tungsten titanium silicide (WTi3Si4) [Pmm2, #25] ([001] axis strained uniaxially by -1%) was studied in DFT (r2SCAN), where its theoretical band gap equals 0.0 eV.

Within CHGNet 0.3.0 (machine-learned potential), strontium barium hafnium oxide (SrBaHf2O6) [P4/mmm, #123] (ε_biax = +1.6% in the (110) plane, all other strains zero) is found to have an E_strain of 8.157 meV atom⁻¹ and a direction-averaged in-plane stress σ_ip (positive for tension) of 5.382 GPa.

vanadium niobium carbide (VNbC2) [P4/mmm, #123] was studied in DFT (PBEsol), where its θ_D from the mean sound velocity equals 856.0 K.

Pd4GeSi3 [R3] was studied in PET-OMat-S (machine-learned potential), where its lowest zone-center optical phonon frequency (negative if imaginary) equals 66.06 cm⁻¹.

Hg2PF [R3m, #160] was studied in PET-MAD-S 1.6 (machine-learned potential), where its bulk elastic modulus equals 40 GPa.

intermetallic Ru2Co2CuAl3 [P2/m, #10] ((001) biaxial strain, ε = +3%) was studied in DFT (PBE), where its density of states within about 0.2 eV of the Fermi energy equals 1.039 states/eV per atom, its E_strain equals 17.55 meV atom⁻¹ and its direction-averaged in-plane stress σ_ip (positive for tension) equals 7.294 GPa.

Within DFT (PBE), HfGeO4 [P-4m2, #115] is found to have a lowest zone-center optical phonon frequency (negative if imaginary) of 30.60 cm⁻¹.

antifluorite Na2S (ε_biax = +1.6% in the (001) plane, all other strains zero) was studied in DFT (r2SCAN), where its E_strain equals 2.476 meV atom⁻¹ and its direction-averaged in-plane stress σ_ip (positive for tension) equals 1.202 GPa.

Within PBE+U, silver titanium chromium oxide (Ag2Ti8CrO19) [C2/m, #12] is found to have a V/N of 12 Å^3/atom.

Within DFT (PBEsol), tantalum oxide (Ta2O5) [Cmmm, #65] (ε_biax = +1% in the (001) plane, all other strains zero) is found to have a ⟨d_NN⟩ of 1.950 angstrom, a minimum first-shell distance around Ta of 1.921 angstrom and a longest Ta–X distance (X = first-shell neighbor) of 2.217 angstrom.

Within GW (G0W0@PBE), zinc-blende CdS [F-43m, #216] ([001] axis strained uniaxially by -1%) is found to have a theoretical band gap of 1.9 eV. When unstrained CdS (sphalerite, F-43m) is measured, the band gap is 2.4 eV.

tungsten oxide (W2O5) [Cmmm, #65] was studied in rev-vdW-DF2, where its ΔE_f equals -2.2 eV/atom. When W2O5 (phase not stated) is measured, the formation enthalpy is -1419.2 kJ/mol.

NbS2Cl2 [C2/m] (-1.2% uniaxial strain along [001]) was studied in GW (G0W0@PBEsol), where its theoretical E_g^dir equals 2.433 eV.

A 2D slab of copper telluride (CuTe) (in-plane ε_xx = ε_yy = +4.5%) was studied in DFT (r2SCAN), where its work function equals 5.0 eV.

Within DFT (PBEsol), zinc-blende SiGe [F-43m] (-1.5% biaxial strain in the (001) plane) is found to have a lowest zone-center optical phonon frequency (negative if imaginary) of 416.1 cm⁻¹.

intermetallic NiHg4 [Im-3m, #229] was studied in PET-OMat-S (machine-learned potential), where its V/N equals 24 Å^3/atom.

Within GW (G0W0@PBEsol), Ga2AlSb3 [I-4m2] is found to have a theoretical band gap of 1.0 eV.

InAl3P2As2 [Pmm2, #25] ((010) biaxial strain, ε = -1.5%) was studied in DFT (PBEsol), where its lattice constant a equals 3.946 angstrom, its b equals 4.062 angstrom, its c equals 11.17 angstrom, its calculated density equals 3.780 g/cm³, its ⟨d_NN⟩ equals 2.408 angstrom and its minimum first-shell distance around Al equals 2.363 angstrom.

Within DFT (PBE), Ga3B2P3Sb2 [R3m, #160] (under 8 GPa) (remark: doubtful: the k-mesh, or the interpolation on it, may be too coarse) is found to have a density of states within about 0.2 eV of the Fermi energy of 0.121 states/eV per atom.

copper zinc tin selenide (Cu2ZnSnSe4) [I-42m, #121] (under 6 GPa) was studied in DFT (PBEsol), where its lattice constant a equals 5.523 angstrom, its c equals 11.05 angstrom, its calculated density equals 6.180 g/cm³, its ⟨d_NN⟩ equals 2.359 angstrom, its minimum first-shell distance around Zn equals 2.394 angstrom and its longest Zn–X distance (X = first-shell neighbor) equals 2.394 angstrom. Experimentally, Cu2ZnSnSe4 (stannite, I-42m) at ambient pressure has a = 5.684, c = 11.353 Å (XRD) and a density of 5.67 g/cm³ (298 K).

Within DFT (PBE), iridium cobalt nickel silicide (IrCo2NiSi8) [R3m, #160] is found to have a V/N of 14 Å^3/atom.

Within DFT (r2SCAN), a 2D slab of WSeTe (remark: without LO-TO splitting) is found to have a highest Γ-point phonon frequency of 282 cm⁻¹.

Ge3Si3N8 [Cc, #9] was studied in DFT (r2SCAN), where its lattice constant a equals 7.988 angstrom, its b equals 13.81 angstrom, its c equals 5.776 angstrom, its calculated density equals 4.318 g/cm³, its ⟨d_NN⟩ equals 1.750 angstrom and its lattice parameter β (conventional cell) equals 90.10 °.

Within MACE-MPA-0 (machine-learned potential), tin rhenium telluride (SnReTe4) [P3m1, #156] (remark: doubtful: it includes the strain energy of another functional's geometry) is found to have a ΔE_f of 0.1 eV/atom.

titanium chromium nitride (Ti5Cr2N7) [C2/m, #12] (C2/m ordered phase, 33% dissimilar pairs) was studied in revPBE, where its theoretical band gap equals 0.0 eV.

Within GW (G0W0@PBE), vacancy-ordered double perovskite Cs2TiCl6 is found to have a theoretical E_g^dir of 4.995 eV.

intermetallic YPtBi [F-43m, #216] (uniaxial ε_[111] = +2%, ε_⊥ = 0) was studied in optB88-vdW, where its E_strain equals 4.551 meV atom⁻¹ and its uniaxial stress (tension positive) equals 2.761 GPa.

tin molybdenum telluride (SnMoTe4) [P2_1/m, #11] (under 2 GPa) was studied in PBE+D3(BJ), where its density of states within about 0.4 eV of the Fermi energy equals 0.585 states/eV per atom.

titanium nickel germanide (Ti6Ni16Ge7) [Fm-3m, #225] was studied in DFT (PBE), where its ΔE_f equals -0.5 eV/atom.

Tl9Sb2AsS9 [P3m1, #156] (ε_biax = +3% in the (11-20) plane, all other strains zero) was studied in HSE06@PBE, where its theoretical band gap equals 2.2 eV.

Within MACE-MPA-0+D3(BJ) (machine-learned potential), In2SeS [R3m, #160] is found to have a V/N of 29 Å^3/atom.

Within PET-OMat-S (machine-learned potential), lithium vanadium oxide (Li8VO6) [R-3, #148] is found to have a V/N of 8 Å^3/atom.